Computed values

According to r²SCAN ΔSCF on r²SCAN+rVV10 geometries, a surface Ir atom (bonded to 9 Ir, and to Cl of the adsorbate; 1.2 Å below the adsorbate-free surface's top heavy atom; one of 2 alike) beside intact adsorbed NbCl5 on (2×2) phase of fcc-site O on Ir(111) at 1/4 ML coverage (coverage 0.98 per nm²) (remark: its lab check passed, but had no case like this; partly dissociated, with a bond stretched by over 18%; at best metastable, as a reacted form is lower; a bond of the surface opens) has a binding energy of the Ir 4f7/2 photoemission line (zero at the Fermi level, calibrated using one measured line) of 60.50 eV, an EB(Ir 4f7/2) − EB(substrate Ir 4f7/2) of -0.31 eV, an Ir 4f7/2 core-level shift excluding final-state screening, relative to the same line of the substrate of -0.36 eV and a relaxation contribution to the Ir 4f7/2 chemical shift with respect to the substrate peak of 0.05 eV.